Simulation summary

At the PBE level, monoclinic Hf2TaNbC4 (space group P2/m) shows a lattice constant a of 5.575 angstrom, a b lattice parameter of 3.217 angstrom and a unit-cell edge length c of 5.593 angstrom.

At the PBE level, rhombohedral Mg3ZnO4 (space group R-3m) shows a lattice constant a of 3.022 angstrom, a unit-cell edge length c of 29.55 angstrom, a density of 4.313 g cm⁻³, an average nearest-neighbor distance of 2.127 angstrom and a minimum distance between any two atoms of 2.114 angstrom.